Computed values

We ran RPBE on an isolated Fe adatom on Cu(100) (remark: the same calculation in r2SCAN+rVV10 missed its lab check on metal adatoms) and found that its adsorption energy from the free atom (negative if bound) is -2.491 eV. We ran LDA on r2SCAN+rVV10 geometries on a wurtzite-type Al0.67Sc0.33N(0001) capacitor with Ti-terminated TiN(111) electrodes at zero bias (8 cation planes thick, ordered alloy with zigzag chains of the rarer cation, rock-salt TiN strained to fit the film, abrupt single-domain model, with Nb in place of the metal of the electrode's first plane at its top interface) (remark: not checked against measurements; the electrode is strained by up to 5.6%) and found that its difference between the polarities in the two interfaces' mean electron barrier (polarized up minus down) is -0.05 eV and its energy difference between the polarities (polarized up minus down) is -0.27 J/m². We ran PBEsol on wurtzite AlN co-doped with 25% Mg and 25% Zr on the cation sublattice, with the dopants forming complete columns along the c axis (mechanically free, Al24Mg12Zr12N48 cell, homogeneous polarity inversion along the layered hexagonal pathway) (remark: the same calculation in r2SCAN+rVV10 missed its lab check; real films switch at far lower fields) and found that its intrinsic coercive field from the path's steepest slope (forward) is 7.6 MV/cm and its intrinsic coercive field from the path's steepest slope (backward) is 7.7 MV/cm. We ran B3LYP-D4/C-PCM with 12 explicit outer waters on Ti(C6H5O3)(OH)(H2O)3²⁺ (aq) (octahedral, singlet, ligand bound by 1 carbonyl O and 1 phenolic O; ligand, in any protonation state: maltolate) and found that its mean bond length from Ti to the ligand's phenolic O is 1.900 Å, its mean bond length from Ti to the ligand's carbonyl O is 2.100 Å, its mean bond length from Ti to hydroxide is 1.801 Å, its mean bond length from Ti to water is 2.027 Å, its number of hydrogen bonds donated to the outer waters is 7 and its number of hydrogen bonds accepted from the outer waters is 1. When a substitutional boron impurity at the oxygen site (BO) in sapphire (Al2O3) (each chemical potential set to the energy per atom of the pure element) is calculated with rev-vdW-DF2 with HSE06 band edges (remark: not checked against measurements), the most stable charge with Fermi level in mid gap is 3 e. When isolated In_ad on H:Ge(100)-(2×1) (one Ge–H bond per dimer atom) is calculated with transition-state theory on PBEsol with r2SCAN+rVV10's prefactor (remark: the same calculation in r2SCAN+rVV10 missed its lab check on barriers), the rate per path of hopping in the easiest direction (25 °C) is 1.8e+09 s⁻¹, the rate per path of hopping in the easiest direction (100 °C) is 6.1e+09 s⁻¹ and the rate per path of hopping in the easiest direction (250 °C) is 2.4e+10 s⁻¹. When the reaction CH2C(CH2)NCHCH* → CH2C(CH2)N* + C2H2* on Ni/Si-terminated NiSi(010) (axes b < a < c) is calculated with rev-vdW-DF2 (remark: this method missed its lab check), the activation barrier from the adsorbed reactant is 0.80 eV. We ran r2SCAN on the recoil ejection of Cl from the surface of initially clean a-InGaZnO4 carrying 3.4 HCl per square nanometre (PKA: Cl with 1 Cl–In bond to the surface, depth from topmost atom: 0.01 Å, direction: outward normal, cell: 1.16 nm², temperature: 0 K) (remark: not checked against measurements; a learned potential made the glass) and found that its frozen-atom removal energy (to take neutral Cl far away with every atom frozen) is 4.05 eV. We ran r2SCAN with semicore states on a Zn atom (bonded to 4 O at 1.90 to 2.02 Å) (the lower in coupling of 2 such) in amorphous phase of In-Ga-Zn-O with 2:1:3 cation stoichiometry (quenched structure 3, no defects) (remark: such values missed their lab check; a learned potential made the glass) and found that its quadrupole coupling C_Q of ⁶⁷Zn is -21.4 MHz. When an O atom (bonded to 2 In and 2 Zn; 3.40 Å from the defect) at interstitial H (charge -1; as H on metal; nearest metals In at 1.8 Å, Ga at 2.2 Å, Ga at 2.5 Å, Ga at 2.7 Å and In at 2.8 Å) in amorphous phase of In-Ga-Zn-O with 1:4:1 cation stoichiometry is calculated with LAK on r2SCAN geometries (remark: such values missed their lab check; a learned potential made the glass; usually not the lowest form at this charge; includes a lasting rearrangement of the glass), the quadrupole coupling C_Q of ¹⁷O is 2.54 MHz. When the etch step OH(g) → OH (on the site's own Si and its neighbour Si), with the surface's Si-Si parted (the first reaction of OH• near the Si-Si back bond of (*Si)(*SiH)2Si(OH)) on Si(110) covered by 1 ML H (one per top Si atom) (surface area of 1.25 nm² per cell) is calculated with r2SCAN+rVV10, the zero-point correction to the activation barrier (from the start of the path) is -0.03 eV, the zero-point correction to the transition-state energy (relative to the separated reactants) is 0.12 eV and the zero-point correction to the reaction energy (from the separated reactants to the product) is 0.15 eV. We ran r2SCAN+rVV10//rev-vdW-DF2 on the reaction Al(CH3CH(CH2)CH3)2(Cp)* → Al(CH3CH(CH2)CH3)(Cp)* + CH3CH(CH2)CH3* on Al-terminated RuAl(100) (remark: the same calculation in rev-vdW-DF2 missed its lab check; an adsorbate's ring lies on the surface, and has nearly left its metal) and found that its activation barrier from the adsorbed reactant is 0.83 eV. We ran optB86b-vdW on r2SCAN geometries on a substitutional magnesium impurity at the tantalum site (MgTa) in Ta2AlC [P6_3/mmc, #194] (remark: not checked against measurements) and found that its solution energy (against bulk Mg and bulk Ta) is 1.54 eV. We ran r2SCAN+rVV10 on a two-dimensional TaOF2 monolayer with the NbOI2-type lattice (second-lowest form kept from a search in a 2×1 cell, on the polar form's lattice, space group Pmmm) (remark: not checked against measurements; it has no polar well; only roughly relaxed, and may have returned to the polar or another known form) and found that its energy relative to the polar form is 0.0 meV per 8-atom cell, its magnitude of the electrostatic potential step across it is 0.00 V and its thickness between its outer atomic planes is 3.19 Å. When Ge on In's site next to Zn on In's site in bixbyite In2O3 [Ia-3] (charge 0, on the In site with 6 O at 2.18 Å and the In site with 6 O at 2.13 to 2.23 Å, atom: Zn with 6 O at 2.03 to 2.55 Å, part of the defect) is calculated with PBEsol ΔSCF on r2SCAN geometries (remark: such values missed their lab check, which had only other elements), the core-level Zn 2p binding-energy shift (relative to Zn on In's site at charge -1) is 0.52 eV. We ran rev-vdW-DF2 on the reaction Ni(EtCp)* + H* → Ni* + EtCpH* on Al-terminated NiAl(100) (EtCpH: 1-ethylcyclopentadiene) (remark: this method missed its lab check; the saddle is only one stage's, and another may be higher; DFT didn't follow the whole path; the saddle is mainly another motion than the bond's breaking) and found that its activation barrier from the separately adsorbed reactants is 1.82 eV. When Ag on Zn's site next to Ga on Zn's site in wurtzite ZnO [P63mc] (charge 0, atom: Ga with 4 O at 1.82 to 1.88 Å, part of the defect) is calculated with r2SCAN ΔSCF (remark: such values missed their lab check, which had only other elements), the core-level Ga 2p binding-energy shift (relative to Ga on Zn's site at charge +1) is -0.54 eV, the initial-state part of the Ga 2p shift (relative to Ga on Zn's site at charge +1) is -0.54 eV and the final-state (screening) part of the Ga 2p shift (relative to Ga on Zn's site at charge +1) is 0.00 eV. We ran a mean-field microkinetic model on rev-vdW-DF2 (worse than guessing on published processes) on ABC-type thermal ALD of Rh on Rh(100) (A = CpRh(η4-butadiene), B = O3, C = H2) (doses: 10 Pa for 2 s then 100 Pa for 10 s then 100 Pa for 10 s, with 5 s purges) (remark: this model missed its lab check; the precursor already loosens a ligand as it lands; the model has no sink for the precursor's carbon, so any that stays limits growth; saturation is unsure, as dense layers rebuild the surface; self-limited growth, with solid C favoured; not yet steady) and found that its net Rh growth per cycle (100 °C) is 0.17 atoms/nm². When the recoil ejection of SiH from the surface of H-capped Si0.5Ge0.5(100)-(2×1) surface (one H per dimer atom) to which 0.8 O per nm² have been added (kick along the outward normal to the group SiH as a whole, which has 1 Si-Si, 1 Si-Ge and 1 Si-O bonds to the surface and whose Si lies 1.38 Å below the highest atom, 1.22 nm² cell at 0 K, one trajectory after a recoil of 11.85 eV) is calculated with r2SCAN molecular dynamics, the magnetic moment within the SiH's atomic spheres (at 6.12 fs) is 0.00 μB, the magnetic moment within the SiH's atomic spheres (at 12.2 fs) is 0.00 μB, the magnetic moment within the SiH's atomic spheres (at 20.71 fs) is 0.19 μB, the magnetic moment within the SiH's atomic spheres (at 29.8 fs) is 0.08 μB, the magnetic moment within the SiH's atomic spheres (at 42.01 fs) is 0.09 μB and the magnetic moment within the SiH's atomic spheres (at 57.04 fs) is 0.20 μB. We ran PBEsol + harmonic transition-state theory on rescaled r2SCAN geometries and vibrations on interstitial carbon (C(i)) diffusion in CoTi [Pm-3m, #221] (in 1 bar CH4 + 1 bar H2, dilute limit assumed, compound phases excluded) (remark: not checked against measurements; run without spin, though r2SCAN and PBEsol would make the crystal ferromagnetic; the whole cell distorts at a saddle, so it may depend much on the cell's size; reaching this path from the most stable site may cost more; beyond the dilute limit, so only a formal value) and found that its log10 of the permeability in atoms/(m s) (100 °C) is 4.4, its log10 of the permeability in atoms/(m s) (400 °C) is 15.3 and its log10 of the permeability in atoms/(m s) (800 °C) is 20.6. When polar o-HfO2 co-doped on the cation sublattice with Y (6.25%) and Ta (6.25%) (+2% biaxial strain relative to the polar phase's (001) plane, lowest-energy orientation for this phase, one Hf28Y2Ta2O64 SQS cell) is calculated with r2SCAN (remark: not checked against measurements), the shortest edge of the pseudocubic cell is 4.989 Å, the middle edge of the pseudocubic cell is 5.143 Å and the longest edge of the pseudocubic cell is 5.360 Å. When an MFM capacitor at V = 0 (film: Pca21 Hf0.5Zr0.5O2 (001), both electrodes: TiN (111) with Ti termination) (8 cation planes thick, ordered alloy, rock-salt TiN strained to fit the film, abrupt single-domain model, polarization counted from cubic fluorite, with Mo in place of the metal of the electrode's first plane at its top interface, polarized away from the top interface, at the interface that the polarization points toward) is calculated with r2SCAN+rVV10 (remark: not checked against measurements; the film became distorted at an interface; the film reconstructed here), the areal density of contacts from the film's Zr to the electrode's Ti is 13.9 per nm², the shortest length of contacts from the film's Zr to the electrode's Ti is 2.87 Å and the mean length of contacts from the film's Zr to the electrode's Ti is 3.38 Å. When a substitutional nitrogen impurity at the phosphorus site (NP) in ordered Ga0.75Al0.25P [P-43m, #215] (alloy with ordered site occupancies) is calculated with DD-RSH-CAM, the distance from the N atom to its nearest neighbour, Al (charge 0) is 1.95 Å and the displacement of the N atom from the lattice site (charge 0) is 0.04 Å. When polar orthorhombic (Pca21) HfO2 with Ce on 12.5% of the cation sites (clamped to the polar phase's (001) plane at -2% biaxial strain, in its own lowest orientation, one quasi-random Hf28Ce4O64 cell) is calculated with r2SCAN+rVV10 (remark: not checked against measurements), the energy relative to the polar Pca21 film is -24.6 meV per formula unit. When the reaction InCH3(g) + H* → InH(CH3)* (insertion in a surface bond) at a surface Al atom on H-covered AlN(0001) (H on three top atoms in four, 1.00 nm² cell) is calculated with r2SCAN+rVV10 (remark: not checked against measurements; other bonds change too), the reaction energy (from the separated reactants to the product) is -2.73 eV. We ran rev-vdW-DF2 on r2SCAN+rVV10 geometries on the reaction Si-O + CH3OH → Si-OCH3 + H-O of one molecule with one Si-O bond in Si2N2O glass (arithmetic mean across 3 typical bonds) (remark: barely checked against measurements; a learned potential made the glass; probably about 0.2 eV too low, to judge by coupled cluster on molecules; at some sites the attacked bond doesn't fully break; at some sites a higher saddle may lie on the way) and found that its transition-state energy (relative to the free gas and the empty glass) is 3.51 eV. When an O atom (bonded to 2 In and 1 Ga; 3.24 Å from the defect) at an O vacancy (charge 0; the missing O was bonded to 3 In; nearest metals In at 1.7 Å, In at 2.0 Å, In at 2.3 Å, Ga at 3.0 Å and Ga at 3.5 Å) in amorphous phase of In-Ga-Zn-O with 3:2:1 cation stoichiometry is calculated with HSE06 on r2SCAN geometries (remark: such values missed their lab check; a learned potential made the glass), the quadrupole coupling C_Q of ¹⁷O is 6.13 MHz. We ran r2SCAN on a substitutional silver impurity at the magnesium site (AgMg) in B1 MgO (N↑ − N↓ equivalent to 1 μB at q = +2 and 2 μB at q = +1) (remark: one charge would lose its carrier to a band; such values missed their lab check) and found that its effective phonon energy (charge +2, along the +2/+1 configuration coordinate) is 55 meV, its relaxation energy (charge +1, from the geometry of charge +2) is 1.08 eV, its Huang Rhys factor (charge +1, from the geometry of charge +2) is 15, its effective phonon energy (charge +1, along the +2/+1 configuration coordinate) is 63 meV and its emission width at 0 K (electron capture at charge +2) is 0.70 eV. When Hf [P63/mmc] (in shear on (0001) along [2-1-10], other stresses relaxed) is calculated with PBEsol, the true shear stress (at 19.2% shear strain) is 5.44 GPa and the true shear stress (at 21% shear strain) is 5.13 GPa. When a substitutional zirconium impurity at the titanium site (ZrTi) in Ti5Si3 [P6_3/mcm, #193] (energetically preferred site among the inequivalent ones) is calculated with r2SCAN, the magnetic moment of Zr is 0 μB, the relaxation volume is 5.9 Å³, the shortest Zr-Si distance is 2.63 Å and the shortest Zr-Ti distance is 3.17 Å. When SiC (polytype 3C, space group F-43m, dopant Mg, Si-site dopant occupancy 6.25%, concentration 3.0×10²¹ cm⁻³) (neutral dopants in a periodic supercell, undoped r2SCAN lattice parameters, without SOC) is calculated with HSE06 on r2SCAN geometries (remark: not checked against measurements; a negative gap means that bands overlap; its carriers are neither clearly free nor bound), the calculated gap between the doped cell's filled and empty bands (at the sampled k-points) is -0.390 eV. We ran r2SCAN on the titanium-nitrogen pair (Ti(Hf)–N(i)) in monoclinic HfO2 [P2_1/c, #14] (defect charge -1, O site with CN = 3, host d(O–Hf) = 2.04–2.14 Å) (remark: such values missed their lab check, which had only other elements) and found that its initial-state Hf 4f binding-energy shift from the perfect crystal (one atom 2.5 Å from the defect's centre) is -0.34 eV, its initial-state Hf 4f binding-energy shift from the perfect crystal (one atom 3.0 Å from the defect's centre) is -0.23 eV, its initial-state Hf 4f binding-energy shift from the perfect crystal (one atom 3.6 Å from the defect's centre) is -0.03 eV, its initial-state Hf 4f binding-energy shift from the perfect crystal (one atom 3.7 Å from the defect's centre) is -0.30 eV and its initial-state Hf 4f binding-energy shift from the perfect crystal (one atom 4.7 Å from the defect's centre) is -0.29 eV.